Calculated properties

- N dangling bond (backed by two Si) with S in place of the N near the interface of Si2N2O on Si(001), 3.2 Å into the a-Si2N2O from interface 2: hybrid DFT (HSE06) (remark: one site in one model; not checked against measurements) passivation reaction energy (negative if exothermic) exchanging atoms with orthorhombic S8 and N2 molecules (Fermi level at mid-gap of Si) -1.02 eV